First-principles data

Calculations on Sr2PtNiO6 in R-3, rhombohedral (-1.5% biaxial strain in (11-20), no Poisson relaxation) with r2SCAN meta-GGA yield an energy relative to the unstrained cell of 6.685 meV/atom and a mean in-plane stress, positive in tension of -5.873 GPa.
Calculations on Zr2Ti5C3N4 in R3m (+1.2% biaxial strain in the (0001) plane) with PET-OMat-S (machine-learned potential) yield an energy relative to the unstrained cell of 4.636 meV/atom and a mean in-plane stress, positive in tension of 5.749 GPa.
Calculations on In3S4 in Fd-3m, cubic (+2% equibiaxial strain in (001)) with SevenNet-0 (machine-learned potential) yield an energy relative to the unstrained cell of 0.647 meV/atom and a mean in-plane stress, positive in tension of 0.190 GPa.
With DFT (PBEsol), we obtain for KAgHgS2 in C2/m, monoclinic (-3% equibiaxial strain in (010)) an energy relative to the unstrained cell of 6.051 meV/atom and a mean in-plane stress, positive in tension of -1.264 GPa.
Calculations on TiCo6Ge6 in P6/mmm, hexagonal (under uniaxial strain of -3% in the [11-20] direction, other dimensions fixed) with MACE-MPA-0 (machine-learned potential) yield an energy relative to the unstrained cell of 11.87 meV/atom and a uniaxial stress, positive in tension of -9.967 GPa.
With PET-MAD-S 1.6 (machine-learned potential), we obtain for A15 V3Ir in Pm-3n, cubic ([110]–[001] shear strain: +1.5%) an energy relative to the unstrained cell of 1.105 meV/atom and a shear stress of 1.770 GPa.
With SevenNet-l3i5 (machine-learned potential), we obtain for NaSbO3 in Cmcm, orthorhombic (ε_[010] = +2%, uniaxial) an energy relative to the unstrained cell of 3.287 meV/atom and a uniaxial stress, positive in tension of 4.345 GPa.
Calculations on Ga5PAs4 in Imm2, orthorhombic (-1.5% equibiaxial strain in (001)) with r2SCAN meta-GGA yield an energy relative to the unstrained cell of 4.348 meV/atom and a mean in-plane stress, positive in tension of -2.050 GPa.
With r2SCAN meta-GGA, we obtain for Li5NBr2 in Immm, orthorhombic (+3% biaxial strain in (001), no Poisson relaxation) an energy relative to the unstrained cell of 6.804 meV/atom and a mean in-plane stress, positive in tension of 2.248 GPa.
With GFN1-xTB (tight binding), we obtain for tetradymite-type Bi2Te2Se in R-3m, rhombohedral (ε_[1-100] = +1.5%, uniaxial) an energy relative to the unstrained cell of 0.671 meV/atom and a uniaxial stress, positive in tension of 0.517 GPa.
With rVV10, we obtain for α-SnO in P4/nmm, tetragonal (ε_[110] = -1.2%, uniaxial) an energy relative to the unstrained cell of 1.304 meV/atom and a uniaxial stress, positive in tension of -1.859 GPa.
With BLYP, we obtain for NaScAs2O7 in C2 (+1% biaxial strain in the (001) plane) an energy relative to the unstrained cell of 1.000 meV/atom and a mean in-plane stress, positive in tension of 1.132 GPa.
With MEAM (force field), we obtain for Mn13Fe3 in Amm2 (+2.4% biaxial strain in the (100) plane, other dimensions held) an energy relative to the unstrained cell of 12.31 meV/atom and a mean in-plane stress, positive in tension of 6.260 GPa.
With rev-vdW-DF2, we obtain for Sn5S7 in P-3m1, trigonal (+0.8% equibiaxial strain in (0001)) (remark: doubtful) an energy relative to the unstrained cell of 0.880 meV/atom.
Calculations on Ruddlesden–Popper Li2SrNb2O7 in I4/mmm, tetragonal (+0.5% equibiaxial strain in (001)) with PET-MAD-S 1.6 (machine-learned potential) yield an energy relative to the unstrained cell of 0.583 meV/atom and a mean in-plane stress, positive in tension of 1.589 GPa.
With r2SCAN meta-GGA, we obtain for Ti2P2O9 in P21/c, monoclinic (ε_[010] = -0.8%, uniaxial) an energy relative to the unstrained cell of 0.216 meV/atom and a uniaxial stress, positive in tension of -0.555 GPa.
Calculations on BeZnTe2 in P-4m2, tetragonal (+1.5% equibiaxial strain in (001)) with DFT (PBEsol) yield an energy relative to the unstrained cell of 2.772 meV/atom and a mean in-plane stress, positive in tension of 1.179 GPa.
With SevenNet-0 (machine-learned potential), we obtain for Ga3Al2P2Sb3 in I-4m2, tetragonal ([110]–[001] shear strain: +4.5%) an energy relative to the unstrained cell of 3.474 meV/atom and a shear stress of 0.987 GPa.
With MS1, we obtain for ZnSiO3 in Ibam, orthorhombic (ε_[001] = +1%, uniaxial) an energy relative to the unstrained cell of 0.922 meV/atom and a uniaxial stress, positive in tension of 1.900 GPa.
With PET-MAD-S 1.6 (machine-learned potential), we obtain for Ca2SnO4 in Pbam, orthorhombic (+3% equibiaxial strain in (010)) an energy relative to the unstrained cell of 15.08 meV/atom and a mean in-plane stress, positive in tension of 5.935 GPa.
Calculations on NaBaLaBr6 in P3, trigonal (-1% equibiaxial strain in (0001)) with PET-MAD-S 1.6 (machine-learned potential) yield an energy relative to the unstrained cell of 0.835 meV/atom and a mean in-plane stress, positive in tension of -0.437 GPa.
With r2SCAN meta-GGA, we obtain for Hg5S2Te3 in I-4m2, tetragonal ([001]–[110] shear strain: +2.25%) an energy relative to the unstrained cell of 0.582 meV/atom and a shear stress of 0.279 GPa.
Calculations on SiO2 in Ia-3d (+1.5% biaxial strain in the (111) plane, other dimensions held) with non-SCC DFTB (tight binding) yield an energy relative to the unstrained cell of 5.105 meV/atom and a mean in-plane stress, positive in tension of 3.256 GPa.
Calculations on Sb2PTe3 in Cm, monoclinic (under uniaxial strain of +1% in the [001] direction, other dimensions fixed) with rVV10 yield an energy relative to the unstrained cell of 0.610 meV/atom and a uniaxial stress, positive in tension of 0.530 GPa.